Computed values

cadmium lead mercury selenide (CdPbHg₆Se₈) in Pm, No. 6 by r2SCAN → formation energy -0.31 eV/atom
intermetallic Hf₄NiSn in P4/mcc, No. 124, (101) surface, film 8.4 angstroms in thickness by optB86b-vdW → density of states within about 0.2 eV of the Fermi level 1.145 states/eV per atom
Al₂GaPSb₂ in Cm, No. 8 by r2SCAN → calculated band gap 1.05 eV
hafnium vanadium carbide (Hf₄VC₅), film with its surfaces parallel to the (001) planes, ~11 Å thick ({100} of the parent cubic lattice), outermost C replaced by Si by rev-vdW-DF2 (remark: doubtful) → density of states within about 0.2 eV of the Fermi level 0.484 states/eV per atom
CoAu2AgIn in P3m1, (11-20) surface, 8.7 Å film by HSE06 → density of states within about 0.2 eV of the Fermi level 0.281 states/eV per atom, spin polarisation near the Fermi level 4.65 %, largest spin moment on one atom 2.028 μB
Ca2Pd2TeSeO12 in C2 by EV93 → mean electronic relative permittivity 4.793, long-wavelength refractive index (mean over directions) 2.189
CuBO2 in I-42d, (110) surface, 15.2 Å film by r2SCAN+D3(BJ)-ATM → ionization potential 4.74 eV
intermetallic WAl₃ in Pmm2, No. 25, neutral aluminum vacancy (VAl) (site 1 of 3), 32 atoms/cell by OFR2 → density of states within about 0.4 eV of the Fermi level 0.383 states/eV per atom
Zn₆S₃Se₂Te in Cm, No. 8, phosphorus dopant on a sulfur site (PS) (site 2 of 3), 1 out of 9 by r2SCAN → substitution energy 2.12 eV
MnAc₂O₂Se₂ in P-1, No. 2 by r2SCAN → largest spin moment on one atom 4.141 μB
GaAlAsSb in R3m by PET-MAD-S 1.6 (machine-learned potential) → volume 26.0 Å³/atom
intermetallic Fe₅CoNi₄, film with its surfaces parallel to the (110) planes, ~8 Å slab cut parallel to {310} of the tetragonal parent structure, with Pt occupying the outermost Fe sites by HSE06 → calculated band gap 0.00 eV
SnGe3 in Cmcm, neutral Sn vacancy, 32-atom cell, Ge-rich by HSE06 (remark: doubtful: it includes the strain energy of another functional's geometry) → formation energy 3.09 eV
L12 AlPt₃ by LDA → density of states within about 0.2 eV of the Fermi level 0.672 states/eV per atom, mean Fermi velocity 3.851 10⁵ m/s
yttrium chromium platinum silicide (Y₂CrPt₃Si₄) in P-4m2, No. 115, neutral platinum-on-silicon antisite defect (PtSi) (site 1 of 3), 30 atoms/cell by r2SCAN → mean outward shift of the defect site's first shell of neighbours 0.208 Å, largest shift of a host atom 0.215 Å
Li2CeN2 in P-3m1, (10-11) surface, 5.4 Å film by r2SCAN → calculated smallest direct gap 1.621 eV